Calculations on the Ti-P complex formed by replacing two Al atoms with one Ti and one P in Al (Fm-3m) (108-site supercell, pair separation 4.18 Å, lattice-site separation 3.99 Å, 4 common host neighbors) with r2SCAN yield a shortest P-Al interatomic distance of 2.67 angstrom and an off-center displacement of P of 0.21 angstrom.
Calculations on an interstitial P atom in ScAl3 (Pm-3m) (lowest-energy site, P coordinated by 5 Al and 4 Sc, host Al pushed off lattice sites) with r2SCAN yield a shortest P-Al interatomic distance of 2.24 angstrom, a shortest P-Sc interatomic distance of 2.87 angstrom and an off-center displacement of P from the vacancy at the nearest ideal Al site of 0.93 angstrom.
With r2SCAN, we obtain for substitutional P on Cu sites at the θ-CuAl2 (101)[010] symmetric tilt boundary (GB solute coverage = 4.34 atoms nm⁻²) (remark: a lower structure of the clean boundary exists; the solute's site lies off the boundary plane; the solute changed the boundary's structure) a d_min(P-Al) of 2.42 angstrom, a d_min(P-Cu) of 2.46 angstrom, a q_Bader(P solute) of -2.06 e and a change in grain boundary normal expansion with respect to the clean boundary of 0.48 angstrom.